DFT results

| Crystal | Space group | System | Theory | Remark | Result |
|---|---|---|---|---|---|
| scheelite HfGeO4 | - | In(Ge) center | the study of a defect (r²SCAN, against HSE06's band edges, with one trapped carrier's self-interaction removed) | - | E_f(defect) at E_F = (E_V + E_C)/2 for the most favorable chemical potentials 0.58 eV |
| Rb2GeSe3 (11-1) surface | C2/m | - | RPBE | relaxed again to a c axis 9% longer than its try's | ΔE_C (RPBE) 4.58 eV |
| Cu4ZrGdSi4 | P4/mmm | - | DFT-r2SCAN | the magnetic order is undecided | maximum local moment m_max 7.07 μB; saturation magnetic polarisation J_s 0.00 T; magnitude of the spin polarization at the Fermi level 0.00 %; FM stabilisation energy against the most favourable competing order -2 meV per magnetic atom |
| EuLa2O3 | P-3m1 | - | r²SCAN+rVV10 | - | shear modulus G 68 GPa; elastic modulus 174 GPa |
| SmNbO4 | C2/c | neutral O vacancy, O-rich | DFT-r2SCAN | - | formation energy 6.14 eV |
| HgCu2SiTeS3 (001) surface | Cm | - | DFT-r2SCAN | perhaps lowered by a distortion | surface formation energy 0.58 J/m^2 |
| TaTi4N4 (001) surface | I4/m | - | the study of adsorption in HSE06 (starting from r²SCAN's structures) | - | ΔE_O* (HSE06) -1.824 eV |
| Sn3Sr2O8 | C2/m | - | DFT-r2SCAN | - | bulk modulus B 114 GPa |
| La3ZnN | Pnma | - | DFT-r2SCAN | - | enthalpy of formation -0.80 eV atom⁻¹ |
| ilmenite NaSbO3 | - | - | r²SCAN for the defects, against the other code's G0W0 band edges | - | p-type Fermi-level pinning energy relative to the G₀W₀ valence band maximum 2.46 eV; n-type pinning energy below the G0W0 conduction band minimum -0.56 eV |
| ZnTbGe | P63/mmc | - | r²SCAN+rVV10 | - | shear modulus G 65 GPa; elastic modulus 157 GPa |
| Li2CsP | Pmmn | - | DFT-r2SCAN | - | calculated VBM–CBM gap 1.29 eV |